Calculated properties

DFT (r2SCAN) gives the (101) surface of CaCu5Al7 (Imm2) a surface energy σ of 1.34 J/m^2.
DFT (r2SCAN) predicts that the (110) surface of TiFeCo (Imma) has a surface energy σ of 2.60 J/m^2.
DFT (r2SCAN) predicts that the (201) face of IrSiTb (Pnma, No. 62) has a surface energy σ of 1.53 J/m^2.
DFT (r2SCAN) gives the (10-11) face of Bi18CIn4NiZr30 (P31m, No. 157) (no spin) a surface energy σ of 1.19 J/m^2.
r2SCAN+rVV10 predicts that the (100) face of CdCl5Tl3 (C2/m, No. 12) has a surface energy σ of 0.23 J/m^2.
r2SCAN+rVV10 predicts that the (103) surface of Al4Sb3As (I-42m) (remark: may be polar) has a surface energy σ of 0.97 J/m^2.
DFT (PBEsol) predicts that the (001) face of Mg2Mo3N8Ta2 (Cmc21, No. 36) (remark: may be polar) has a surface energy σ of 2.64 J/m^2.
DFT (r2SCAN) gives the (10-17) face of AgPd (R-3m, No. 166) a surface energy σ of 1.27 J/m^2.
DFT (r2SCAN) predicts that the (001) face of Ag2Al5Mn9 (P4mm, No. 99) has a surface energy σ of 1.17 J/m^2.
DFT (r2SCAN) predicts that the (10-1) face of Li11Mo6O24Rh (P1, No. 1) has a surface energy σ of 0.40 J/m^2.
r2SCAN+rVV10 gives the (210) surface of Ti5Ru8Sn3 (Pm-3m) (remark: may be polar) a surface energy σ of 2.91 J/m^2.
DFT (r2SCAN) gives the (10-10) face of Nb5Os2W (P3121, No. 152) a surface energy σ of 3.06 J/m^2.
DFT (r2SCAN) predicts that the (01-12) face of Co8Si3V12Zn (R-3m, No. 166) has a surface energy σ of 2.56 J/m^2.
DFT (r2SCAN) predicts that the (001) surface of Hf3Os2Hg2 (I4/mmm) has a surface energy σ of 0.66 J/m^2.
DFT (r2SCAN) predicts that the (001) face of BiO2Y2 (I4/mmm, No. 139) has a surface energy σ of 1.00 J/m^2.
DFT (r2SCAN) gives the (001) face of As10Cs2Na2P2Si11Sn (Pm, No. 6) a surface energy σ of 0.25 J/m^2.
DFT (r2SCAN) gives the (100) face of Hf3O10Se2Zr3 (Pc, No. 7) a surface energy σ of 0.04 J/m^2.
DFT (r2SCAN) predicts that the (001) face of Ba4Cs2CuGe5Si24Zn4 (I-4, No. 82) has a surface energy σ of 0.90 J/m^2.
DFT (r2SCAN) predicts that the (010) face of Cu8PbSe12Si3 (P1, No. 1) has a surface energy σ of 0.21 J/m^2.
DFT (PBEsol) gives the (10-11) face of Ge4Mo3Ni (R3, No. 146) (no spin) a surface energy σ of 1.64 J/m^2.
DFT (r2SCAN) gives the (001) face of MgO4Tl2 (P4122, No. 91) a surface energy σ of 0.98 J/m^2.
DFT (r2SCAN) predicts that the (010) face of H7NaRh2 (Cmmm, No. 65) has a surface energy σ of 0.61 J/m^2.
DFT (r2SCAN) predicts that the (010) surface of Ca11MgGa8Al3Si12AsN36 (P1) has a surface energy σ of 1.48 J/m^2.
DFT (r2SCAN) predicts that the (001) face of AgO3Sb (C2/m, No. 12) has a surface energy σ of 0.04 J/m^2.
DFT (r2SCAN) gives the (100) face of Ca3O6Te (P21/c, No. 14) (remark: perhaps lowered by a distortion) a surface energy σ of 1.34 J/m^2.
DFT (r2SCAN) predicts that the (20-21) face of Ni25Si9 (P-3, No. 147) (no spin) has a surface energy σ of 2.32 J/m^2.
DFT (r2SCAN) gives the (100) face of Bi2Cd7Mg16Te23 (P1, No. 1) a surface energy σ of 0.32 J/m^2.
r2SCAN+rVV10 predicts that the (310) face of Cu2Se2Te (C2, No. 5) has a surface energy σ of 0.36 J/m^2.
r2SCAN+rVV10 predicts that the (001) surface of Sr2PdBON (P4/nmm) has a surface energy σ of 0.80 J/m^2.
r2SCAN+rVV10 predicts that the (102) face of BeInLiMgTe4 (I-4, No. 82) has a surface energy σ of 0.47 J/m^2.
DFT (r2SCAN) predicts that the (3-1-21) face of CuPt7Y6 (R-3, No. 148) has a surface energy σ of 1.31 J/m^2.
DFT (r2SCAN) gives the (001) face of As7Ba2Br (P21/m, No. 11) a surface energy σ of 0.20 J/m^2.